DFT results

NbZrCN (P4/mmm), at a pressure of 8 GPa by PBE -> DOS(EF) 0.335 states/eV per atom, average Fermi velocity 8.190 10⁵ m/s
RuCoRh (P3m1) by PW91 -> DOS(EF) 1.291 states/eV per atom, average Fermi velocity 3.905 10⁵ m/s, DOS spin polarization near EF -14.19 %, largest local magnetic moment (spin contribution) 1.298 μB